DFT results

Calculations on a free-standing (001) film of 6 cation layers cut from monoclinic (P21/c) HfO2 (2×1 cell, bare, doped with 2 Gd for Hf and 1 O vacancy per 53 Å² cell, dopants in the second cation layer) with PBEsol on r2SCAN+rVV10 geometries (remark: not checked against measurements; includes a move of the O vacancy to the surface) yield an E_sol vs. Gd2O3 (bixbyite, consumed) and HfO2 (monoclinic, released) of 0.332 eV per Gd and a doping-induced change in the vacuum level difference (dopant-side surface minus opposite surface) of -1.04 eV.

With HSE06 on r2SCAN+rVV10 geometries, we obtain for a free-standing (010) film of 2 cation layers cut from antipolar orthorhombic (Pbca) Hf0.5Zr0.5O2 (indexed on a 10.0 × 5.2 × 5.1 Å cell, Hf and Zr in alternate planes, bare) (remark: not checked against measurements; the film left that phase as it relaxed, and what it became depends on the search; the k-mesh can miss a band edge) an ionisation energy I measured to the upper of the slab's two vacuum levels of 9.01 eV, an ionisation energy on the lower-vacuum-level side of 8.98 eV, an electron affinity (EA) at the higher-vacuum-level face of 3.68 eV, an E_vac − E_CBM on the side where the vacuum level is lower of 3.64 eV and a calculated bandgap energy (counting any surface states) of 5.33 eV.

With DFT (r2SCAN), we obtain for an O atom (bonded to 2 Ga; to 1 In and 2 Ga without the defect; 2.36 Å from the defect) at an O vacancy (charge +2; the missing O was bonded to 3 Ga; nearest metals Ga at 2.0 Å, Ga at 2.2 Å, Ga at 2.3 Å, Ga at 3.2 Å and Ga at 3.9 Å) in amorphous ternary oxide containing indium and gallium in a mole ratio of 1 to 5 (remark: not checked against measurements; a learned potential made the glass; without the cell's charged background, about 0.2 eV higher per unit of positive charge; with the core hole its sign may differ) an initial-state contribution to the O 1s binding energy shift from the average over O atoms in the defect-free film of 0.07 eV and an initial-state chemical shift of the O 1s XPS binding energy from the same atom's defect-free value of 0.12 eV.

Calculations on a C atom (in C4H13AlN; bonded to 3 H and N; one of 2 alike) of reacted AlH3(NEtMe2) (split into C4H13AlN (on Cu) and H (on Cu)) on bare Cu(111) (coverage 1.14 per nm²) with RPBE ΔSCF on r2SCAN+rVV10 geometries (remark: not checked against measurements; other products may be lower; the hole is probably overscreened in this small cell) yield a core-level C 1s binding-energy shift (relative to C bonded to 3 H and N in gaseous AlH3(NEtMe2), after adding the adsorbate-free surface's work function) of -0.64 eV.

With RPBE//rev-vdW-DF2, we obtain for Ru(dmbd)(CO)3 adsorbed on Ru(0001) precovered with 7.5 NH per nm² (1.59 nm² cell, dmbd: 2,3-dimethylbutadiene) (remark: the same calculation in rev-vdW-DF2 missed its lab check on clean surfaces; a ligand is bound by another atom than usual; an adsorbed state may be short-lived) an adsorption energy penalty vs. the clean surface (positive = weaker binding) of 1.54 eV.

With PBEsol on HSE06 geometries, we obtain for a Co(Hf) center in m-HfO2 (charge 0, spin 5/2, about C1 symmetry, nucleus: Co with 6 O at 1.85 to 2.14 Å, part of the defect and with the most spin) (remark: not checked against measurements; a lower, rearranged state exists) a ⁵⁹Co NQCC of 54.5 MHz.

Calculations on the gas-phase dissociative electron attachment e⁻ + InCl(OEt) → In(OEt)⁻ + Cl with r2SCAN-D4//ωB97X-D3(BJ) (remark: not checked against measurements) yield a thermodynamic threshold (T = 0 K) of 1.94 eV.

With r2SCAN on HSE06 geometries, we obtain for an Y(Si) center in β-Si3N4 (P6_3/m) (charge 0, spin 1/2, about Cs symmetry, nucleus: N with 3 Si at 1.71 to 1.74 Å, 2.71 Å from the atom with the most spin, mean of 2 alike) (remark: in a test radical the isotropic part was over 25% off the all-electron value) a ¹⁴N isotropic hyperfine coupling constant of 1.32 MHz and a ¹⁴N dipolar HFCC A_dip (A∥ = A_iso + 2A_dip) of 1.94 MHz.

With rev-vdW-DF2//r2SCAN+rVV10, we obtain for the reaction C5H7O2* + H2 → Hacac + H* at a full inhibitor layer of acetylacetone (enol) (bound by Hacac + OH* → C5H7O2* + H2O; 3.6 per nm²) on a-Al2O3 with an OH site density of 7.2 sites/nm² (slab cell with a surface area of 1.11 nm²) (remark: r2SCAN+rVV10 missed its lab check on layers' densities and losses; one patch of a glass that a learned potential made; the slab has a lower form) an ETS − EIS, with the adsorbed state as initial state (IS) of 1.75 eV, an ETS relative to the separated reactants of 1.61 eV, an energy change of reaction from isolated reactants to adsorbed products of 1.57 eV, a ΔE, separated reactants → separated products of 1.85 eV and a desorption energy of the gaseous by-product of 0.28 eV.

Calculations on the gas-phase dissociation SiCl3(NEtMe) → SiCl2(NEtMe) + Cl with ωB97M-V//ωB97X-D3(BJ) (remark: not checked against measurements) yield a bond dissociation energy D_0 of 4.81 eV.

With r2SCAN+rVV10, we obtain for adsorbed H atom (H_ad) on free-standing monolayer 1T-SnSe2 (remark: depends on the cell's size; not checked against measurements) a neutral-state formation energy with gaseous H2 as the reference phase of 0.70 eV.

With PBEsol ΔSCF on r2SCAN+rVV10 geometries, we obtain for a C atom (bonded to 3 H and Al) of intact adsorbed AlMeCl2 on low-cristobalite SiO2 (101) facet terminated by single silanols at 4.9/nm² (adsorption density 0.61 nm⁻²) (remark: not checked against measurements) a core-level C 1s binding-energy shift (relative to C bonded to 3 H and Al in gaseous AlMeCl2) of -1.37 eV.